Calculated properties

r²SCAN gives trigonal B₆PBi₃Sb₂ [No. 156] (+1.6% strain applied along the [11̄00] axis) an average transverse strain of -0.264 %. r²SCAN predicts that trigonal In₆P₃AsSb₂ [No. 156] (-1% strain applied along the [0001] axis) has an average transverse strain of 0.236 %.